Simulation summary

GLLB-SC gives Ca₂C₃ (#58) a theoretical band gap of 3.1 eV.
PBEsol+DMFT gives Tl₂VCl₆ (#225) a theoretical band gap of 0.0 eV.
DFT-r2SCAN gives the (001) surface of gamma-LiFeO2 (I41/amd) (4.1 Å film) a net magnetic moment of 1.2 μB/atom.
r2SCAN+SOC gives the point defect Zn_Al (site 2 of 4) in Hf₃NbAl₈ (#8) (site fraction 1/24) (remark: doubtful: it includes the strain energy of another functional's geometry) a substitution energy of -0.2 eV.
HISS gives the point defect Pd_As⁰ in Pd₂CuAs (#225) (supercell size: 32 atoms) a density of states within about 0.4 eV of the Fermi level of 0.332 states/eV per atom.
DFT-PBEsol gives AlBiS₂(112̄0) (#166) (7.0 Å slab) a surface energy of 0.4 J/m2.
HSE03 gives the point defect Ti_Zr (next to 6 Al, 7 Au and 1 Ni) in Zr₂NiAu₃Al₂ (#156) (Ti doping level: 25%) a density of states within about 0.4 eV of the Fermi level of 0.413 states/eV per atom.
DFT-HSE06 gives O substituting for F (next to 1 V) in Cs2VF4 (I4/mmm) (1 in 20) (remark: not the ground state; doubtful) a theoretical widest gap near the Fermi level of 2.514 eV.
DFT-r2SCAN predicts that FeCuAl (P4/nmm) has a volume of 12 Å³/atom.
DD-r2SCANH predicts that the point defect Al_In (site 2 of 5) in In₅GaSe₆ (#156) (site fraction 1/20) has a theoretical widest gap near the Fermi level of 1.417 eV and a theoretical gap between filled and empty levels of 1.417 eV.
PET-OMat-S (machine-learned potential) gives the point defect V_C⁰ in Ta₂CN (#187) (36-site supercell, all Δμ = 0 relative to the elemental phases) a formation energy of 2.5 eV.
DFT-r2SCAN predicts that the point defect Ti_Si (4-fold site) in benitoite-type BaSi₄O₉ (site fraction 1/8) has a substitution energy of -0.2 eV.
LAK predicts that AlB2N2P (I-4m2) (remark: doubtful: it includes the strain energy of another functional's geometry) has a formation energy of -0.7 eV/atom.
DFT-r2SCAN predicts that the point defect Se_S in Pb₂SnSTe₂ (#164) (site fraction 1/4) has a lattice constant a of 4.464 Å, a lattice constant c of 10.93 Å, a mean distance from the doped site to its 6 nearest neighbours of 3.090 Å and a change in volume per atom of 0.852 %.
BLYP predicts that the point defect Pd_Ni in ZrNi₂Sb (#194) (site fraction 1/16) has a density of states within about 0.4 eV of the Fermi level of 0.618 states/eV per atom.
DFT-r2SCAN predicts that BaScAuSe₃(010) (#11) (8.1 Å slab) has an electron affinity of 3.0 eV.
HISS gives Li₂YO₆I(112̄0) (#148) (5.1 Å slab) a theoretical smallest direct gap of 4.018 eV.
DFT-HSE06 predicts that the point defect Ti_Hf in Hf₂Zr₇ (#189) (site fraction 1/6) has a density of states within about 0.4 eV of the Fermi level of 0.812 states/eV per atom.
SCAN+rVV10 predicts that Zr substituting for Cu (site 2 of 2) in Cu2ZnGeTe4 (I-4) (1 in 8) (remark: doubtful: it includes the strain energy of another functional's geometry) has a substitution energy of 0.1 eV.
PET-OMat-S (machine-learned potential) predicts that the (0001) surface of Fe3Pt (R-3m) (5.2 Å film) has a surface energy of 2.1 J/m2.
BEEF-vdW gives the point defect Pd_Pt (next to 8 Pt and 4 Y) in YMnPt₆ (#123) (site fraction 1/24) (remark: doubtful: it includes the strain energy of another functional's geometry) a substitution energy of 0.1 eV.
SevenNet-0 (machine-learned potential) predicts that GdPd₂SiGe (#63) has a bulk modulus of 117 GPa.
HSEsol predicts that the point defect V_In⁰ (next to 1 Hg, 2 Se and 3 Te) in In₄HgSeTe₂ (#10) (supercell size: 32 atoms) has a density of states within about 0.4 eV of the Fermi level of 0.313 states/eV per atom.
rev-vdW-DF2 gives LaPdZn₂Si(010) (#44) (8.6 Å slab) (remark: doubtful: it includes the strain energy of another functional's geometry) a surface energy of 1.3 J/m2.
DFT-PBEsol gives CoNiCu₄(010) (#8) (6.1 Å slab) a density of states within about 0.2 eV of the Fermi level of 0.894 states/eV per atom, a spin polarisation near the Fermi level of -57.52 % and a largest spin moment on one atom of 1.785 μB.
BEEF-vdW predicts that the point defect Bi_Sb (site 2 of 2) in CaRhSb₂ (#160) (site fraction 1/16) (remark: doubtful: it includes the strain energy of another functional's geometry) has a substitution energy of 0.4 eV.
DFT-PBEsol gives Ti₃NbCo₄Cu₂ (#38) (remark: doubtful: the cell and its end members may not have kept one structure) an energy of mixing from Ti2Co2Cu and Nb2Co2Cu in the P4/mbm structure of 1.909 meV/atom.
r2SCAN+D3(BJ) gives ZrSnS2Se2 (C2/m) a lattice constant a of 13.67 Å, a lattice constant b of 3.728 Å, a lattice constant c of 6.568 Å, a density of 4.822 g/cm³, a mean distance to the nearest neighbour of 2.612 Å and a mean distance from Zr to its 6 nearest neighbours of 2.628 Å.
rVV10 gives a 2D slab of AlB₇N₄P₄ (#8) (1L nanosheet) a density of states within about 0.2 eV of the Fermi level of 0.058 states/eV per atom.
DFT-r2SCAN predicts that Ru4Ta3NbC6 (P1) has a density of states within about 0.4 eV of the Fermi level of 0.370 states/eV per atom and an energy of mixing from Ru2Ta2C3 and Ru2Nb2C3 in the C2/m structure of -0.507 meV/atom.
DFT-PBEsol predicts that Ta₂NbP₃(101̄0) (#155) (6.6 Å slab) (remark: doubtful: the average over energy may be far from the value at the Fermi level itself, and can even change the other way) has a density of states within about 0.2 eV of the Fermi level of 0.593 states/eV per atom.
Experimentally, MnAu2Zn (B2, Pm-3m) has a saturation moment per atom of 1.15 μB. DFT-HSE06 predicts that MnAu₂Zn (#225) has a net magnetic moment of 1.1 μB/atom.